compound & space group & system & method & remark & result \\
\hline
vanadium disilicide & P6₂22 & 0.2 at.% excess Si & PBEsol + transition-state theory with r2SCAN vibrations & the same calculation in r2SCAN missed its lab check on diffusion in compounds; leaves out a mechanism that could be faster; a lower path may exist & activation energy for net-transport (non-tracer) diffusion of Si in the basal plane at 300 °C 3.83 eV; log10 of the mass-transport (not tracer) diffusion coefficient of Si in cm²/s at 100 °C in the basal plane -51.4; log10 of the mass-transport (not tracer) diffusion coefficient of Si in cm²/s at 300 °C in the basal plane -33.4; log10 of the mass-transport (not tracer) diffusion coefficient of Si in cm²/s at 400 °C in the basal plane -28.3 \\
(001)-(2×1) surface of Si, clean away from the reaction site & - & reaction C2H5* → H* + C2H4(g) (β-hydride elimination; the group's β H atom goes to a surface Si atom that is two bonds from its site) at the two atoms of one dimer (Si-C2H5 and Si-H), 2.36 nm² cell & r2SCAN+rVV10 & - & d(H–Si) at the TS (bond formed) 1.54 Å; d(C–H) at the TS (bond cleaved) 2.06 Å; TS bond length of the shorter of the two Si–C bonds that are cleaved 2.10 Å; transition-state interatomic distance of the Si–C bond broken in the reaction, larger of two values 3.02 Å; lower bound on ν_imag at the transition state 393 1/cm \\
aluminum antimonide & F4̄3m & coherent (111) twin boundary, a rotation twin, under 2% compressive biaxial strain in the plane, repeated every 36 Å & DFT (r2SCAN) & not checked against measurements; a shift away from the gap comes only from the repetition & computed bandgap narrowing -0.029 eV; VBM shift relative to the perfect crystal 0.012 eV; conduction-band-edge shift with respect to the defect-free crystal, ΔE_CBM 0.040 eV \\
the aqueous cleavage of the Si-N bond of Si(NH2)2(OH)-NHSiH3 (a cluster model of silicon nitride) by H3PO4 with H3O⁺ & - & 3 further explicit waters, etchant at 1 mol/L, its parts already together, associative path & r2SCAN-D4/SMD//B3LYP-D4 & this method missed its lab check & Int3 adduct free energy vs. free reactants (25 °C) -79.2 kJ/mol; free energy of the product complex with respect to the isolated reactants at 25 °C -146.2 kJ/mol \\
amorphous SiO₂ with 4.1 OH/nm² & - & reaction [C6H4N3]* + MoO2Cl2 → Cl* + [C6H4N3]MoO2Cl at a full inhibitor layer of benzotriazole (bound by benzotriazole + OH* → C6H4N3* + H2O; 2.1 per nm²), less one molecule per cell,, 1.45 nm² cell & ωB97M-V//r2SCAN+rVV10 & not checked against measurements; an unconfirmed saddle; one patch of a glass that a learned potential made; the reference layer relaxed to a lower form; the slab has a lower form & apparent barrier (transition state vs. separated reactants) 0.60 eV; transition-state energy relative to the adsorbed state 1.53 eV \\
coincidence interface of Cu(111) with Ta-terminated trigonal Ta2N(0001) & - & matched at 13:9 surface cells, rotated by 13.9°, Ta2N strained by -1.2% and -1.2% & DFT (PBEsol) & the same calculation in r2SCAN missed its lab check; an idealized interface & thermodynamic work of adhesion 4.19 J m⁻² \\
indium gallium oxide (amorphous, 1 In per 2 Ga) & - & O atom (bonded to 1 In and 2 Ga; to 2 Ga without the defect; 2.81 Å from the defect) at an O vacancy (charge 0; the missing O was bonded to 2 In and 2 Ga; nearest metals Ga at 1.5 Å, In at 1.9 Å, In at 2.3 Å, Ga at 2.5 Å and Ga at 3.4 Å) & HSE06 on r2SCAN geometries & such values missed their lab check; a learned potential made the glass & C_Q (e²qQ/h) of ¹⁷O -4.61 MHz \\
gaseous SnMe3(OCH2CF3) & - & name: trimethyl(2,2,2-trifluoroethoxo)tin & ωB97M-V without VV10//ωB97X-D3(BJ) & not checked against measurements & isotropic static electronic polarizability 16.0 Å3 \\
Cl at an interstitial site in amorphous In-Ga-Zn oxide (In:Ga:Zn = 2:1:2 at. ratio) & - & at a site where it rests at charge -1 as a chloride ion, with Cl bonded to Zn at 2.45 Å, In at 2.58 Å, Zn at 2.63 Å, In at 2.76 Å, Fermi level at the conduction band minimum, against ½Cl2 & DFT (r2SCAN) & a learned potential made the glass; not checked against measurements; one site in one model & charged-state formation energy (q = -1) -0.54 eV \\
polar orthorhombic ZrO₂ (space group 29) with cation-site Gd at 18.8% and compensating O vacancies on 4.69% of the O sublattice & - & stress-free, one quasi-random Zr26Gd6O61 cell & hybrid DFT (HSE06) & not checked against measurements; the polar phase is strongly distorted; a more distorted form of the stress-free polar phase is lower & B_VRH 186 GPa; shear modulus (Voigt–Reuss–Hill average) 80 GPa \\
the aqueous cleavage of the Sn-O bond of Sn(OH)3-OSi(OH)3 (a cluster model of a silicate of Sn) by HF2⁻ & - & 3 further explicit waters, etchant at 1 mol/L, a path on which the metal first binds the new group & ωB97M-V/SMD//B3LYP-D4 & this method missed its lab check; includes the metal's uptake of water; the metal may hold too few waters; forms with a further bridge, which can be much lower, were left out & ΔG of INT3 vs. separated reactants (bond intact, new ligand other than H2O on the metal, 25 °C) -77.4 kJ/mol; relative Gibbs energy of TS4 (Sn-O bond breaking, 25 °C, separated reactants set to zero) -48.5 kJ/mol; free energy of the product complex with respect to the isolated reactants at 25 °C -88.3 kJ/mol \\
amorphous InGaZnO4 (cooled at 270 K/ps) & - & In atom (bonded to 6 O at 2.06 to 2.52 Å), defect-free, quenched sample 8 & LAK on r2SCAN geometries & such values missed their lab check, which had only other elements; a learned potential made the glass & QCC C_Q for In-115 218 MHz \\
free-standing (101) slab of polar orthorhombic (Pca21) HfO₂ with 8 cation layers & - & polar axis c, with 1 H2O taken up on each face per 36 Å² cell & LDA on r2SCAN+rVV10 geometries & not checked against measurements; it may have no barrier to the lower form; sensitive to the arrangement of H; only metastable & vacuum level difference between the polar faces (positive minus negative) -2.00 eV \\
O₂ on Si-terminated hexagonal MoSi₂(101̄1) & - & - & optB88-vdW//rev-vdW-DF2 & the same calculation in rev-vdW-DF2 missed its lab check on binding energies & adsorption Gibbs free energy ΔG_ads(T, p) at T = 200 °C and p = 10 Pa, harmonic approximation -1.71 eV; adsorption Gibbs free energy ΔG_ads(T, p) at T = 300 °C and p = 10 Pa, harmonic approximation -1.47 eV; adsorption Gibbs free energy ΔG_ads(T, p) at T = 400 °C and p = 10 Pa, harmonic approximation -1.23 eV \\
wurtzite AlN with Hf on 12.5% of the cation sites and compensating vacancies on 4.17% of the cation sites & - & stress-free, one quasi-random Al40Hf6N48 cell & hybrid DFT (HSE06) & not checked against measurements & a lattice parameter 3.183 Å; c-axis length 4.952 Å \\
amorphous oxide with a metal composition of In:Ga:Zn = 1:3:2 & - & O atom (bonded to 1 In and 3 Zn; 3.44 Å from the defect) at interstitial H (charge -1; as H on metal; nearest metals Ga at 1.6 Å, Zn at 2.0 Å, Ga at 2.6 Å, Ga at 2.9 Å and Ga at 3.0 Å) & DFT (r2SCAN) & such values missed their lab check; a learned potential made the glass; usually not the lowest form at this charge & C_Q (e²qQ/h) of ¹⁷O -3.04 MHz; electric field gradient asymmetry parameter 0.41 \\
the gas-phase dissociative electron attachment e⁻ + Si2Br6 → SiBr3⁻ + SiBr3 & - & parent molecule: hexabromodisilane & PBE0-D3(BJ)//ωB97X-D3(BJ) & not checked against measurements & 0 K thermochemical threshold energy 0.05 eV \\
Ga-doped 3C-SiC (F-43m) with 3.7% of the C sites substituted (1.8×10²¹ cm⁻³) & - & periodic array of neutral dopants, at the undoped r2SCAN lattice, no spin-orbit coupling & HSE06 on r2SCAN geometries & not checked against measurements; the valence band edge is ill-defined & computed mean energy of the lowest majority-spin impurity band in the gap (above the valence band edge) 0.12 eV; computed bottom of the lowest majority-spin impurity band in the gap (above the valence band edge) -0.13 eV; computed top of the lowest majority-spin impurity band in the gap (above the valence band edge) 1.46 eV; occupancy of the lowest majority-spin impurity band in the band gap 100 %; share on Ga of the lowest majority-spin impurity band in the gap 36 %; share on Ga's neighbors of the lowest majority-spin impurity band in the gap 30 % \\
the transition state of the gas-phase ligand exchange Pt(acac)2 + SiH2Cl2 → Pt(acac)Cl + SiH2ClOC(CH3)(CHC(CH3)(O)) & - & singlet path, step 2 of 2; acac: acetylacetonate & ωB97X-D3(BJ) & - & platinum–oxygen distance for the bond that the reaction cleaves 2.04 Å; Pt–O Mayer BO (bond cleaved in the reaction) 0.47; silicon–chlorine distance for the bond that the reaction cleaves 2.46 Å; Si–Cl Mayer BO (bond cleaved in the reaction) 0.57; d(Pt–Cl) for the bond formed by the reaction 2.32 Å; Mayer bond order (MBO) of the Pt–Cl bond created during the reaction 0.60 \\
orthorhombic HfO₂(100)/amorphous SiO₂ stack & - & O atom (bonded to 2 Si at 1.58 to 1.82 Å with an angle of 89°; 2.4 Å from the defect's centre; 2.3 Å into the amorphous SiO2 from the interface) at interstitial O (charge -2; 4.1 Å into the amorphous SiO2 from the interface) in a stack & hybrid DFT (HSE06) & one small model of the interface; atoms move off their sites & ground-state IAO charge of O -0.96 e \\
indium gallium oxide (amorphous, 3 In per 1 Ga) & - & O atom (bonded to 3 In and 1 Ga; 2.75 Å from the defect) at an O vacancy (charge 0; the missing O was bonded to 2 In and 1 Ga; nearest metals Ga at 1.6 Å, In at 2.2 Å, In at 2.6 Å, Ga at 3.0 Å and In at 3.6 Å) & LAK on r2SCAN geometries & such values missed their lab check; a learned potential made the glass; the sign means little, as η is near 1 & C_Q (e²qQ/h) of ¹⁷O -2.40 MHz \\
protonolysis reaction Ir(CH₂CHCH₂)(CO)₃(g) + N₂H₄(g) → Ir(NH₂NH)(CO)₃(g) + CH₃CHCH₂(g) & - & - & transition-state theory with Eckart tunneling on ωB97M-V//ωB97X-D3(BJ) & this method missed its lab check on rates & log10 P_rxn (per collision, T = 100 °C, high-pressure limit) -15.4; log10 P_rxn (per collision, T = 200 °C, high-pressure limit) -13.4; log10 P_rxn (per collision, T = 300 °C, high-pressure limit) -12.1; log10 P_rxn (per collision, T = 400 °C, high-pressure limit) -11.1 \\
S interstitial defect inside an unsupported 2H-MoS₂ monolayer with 2% in-plane biaxial tensile strain & - & - & rev-vdW-DF2 & the same atoms are lower as another defect; such values missed their lab check & (+/2+) level relative to the valence band maximum -0.43 eV; (+/2+) level's depth below the conduction band minimum 1.74 eV; position of the +2/+1 defect transition level relative to E_vac -6.49 eV; (0/+) level relative to the valence band maximum 0.11 eV; (0/+) level's depth below the conduction band minimum 1.21 eV; position of the +1/0 defect transition level relative to E_vac -5.95 eV \\
interstitial H in amorphous In-Ga-Zn oxide (In:Ga:Zn = 4:1:1) & - & mean over sites, Fermi level at the conduction band minimum, against ½H2 & HISS & a learned potential made the glass; not checked against measurements; some of its traps are shallow in r2SCAN, and may ionise in a larger cell & charged-state formation energy (q = -1) 0.53 eV \\